{"formula": "aqueous-phase [NiF(OH)(H₂O)₄]", "case": "spin-1 octahedral complex", "xc": "B3LYP-D4/C-PCM with no outer waters", "bond length from Ni to F [Å]": 1.979, "bond length from Ni to hydroxide [Å]": 1.985, "shortest bond length from Ni to water [Å]": 2.147, "longest bond length from Ni to water [Å]": 2.156}